Task: estimate the HSE06 result for MgAg2Cu [I4/mmm, no. 139] (+2.4% (110) biaxial strain, out-of-plane dimension fixed).
Answer: density of states within about 0.2 eV of the Fermi level 0.255 states/eV per atom, mean Fermi velocity 14.52 10⁵ m/s, energy relative to the unstrained cell 10.59 meV/atom and mean in-plane stress, positive in tension 3.960 GPa